Simulation summary

trigonal Ti3C in P-3m1
functional: PBEsol
ρ_calc: 4.69 g/cm3
ΔE vs. competing phases: 59 meV per atom
density of states at the Fermi level: 0.73 per eV per atom

monoclinic Ag2InGaSe2S2 in C2
functional: r2SCAN+rVV10
average volume per atom: 24.2 Å³/atom